Computed values

When MoYN$_3$ [Pmc2$_1$, #26] is calculated with r2SCANh, the volume is 13 Å³/atom.